Computed values

Rh2NbAl (space group Fm-3m) by PBE => total magnetic moment per atom 0.00 μ_B/atom
Ru2VGa (space group Fm-3m) by r2SCAN => bulk resistivity at room temperature 24.3 uOhm cm
Mn2VBr6 (space group P2/m), transition: Curie by r2SCAN+rVV10 fit to orders, Monte Carlo => T_C from J_ij fitted to energies of spin configurations 35 K
CeAlSi (space group I41md) by r2SCAN => crystallographic density D_x 4.91 g cm⁻³, E_compound − E_competing phases -68 meV atom⁻¹, cohesive energy E_c 4.77 eV/atom, N(E_F) 0.15 per eV per atom